{"compound": "α-cristobalite SiO2(101) with 4.9 single silanols per nm²", "system": "C atom (in a molecule with no bond to the surface; bonded to 2 H and 2 C; one of 2 alike) of intact adsorbed BuSH, coverage 0.61 per nm²", "method": "HSE06 ΔSCF on r²SCAN+rVV10 geometries", "remark": "not checked against measurements", "core-level C 1s binding-energy shift (relative to C bonded to 2 H and 2 C in gaseous BuSH, 1.52 and 1.53 Å from its heavy neighbours) [eV]": -0.47}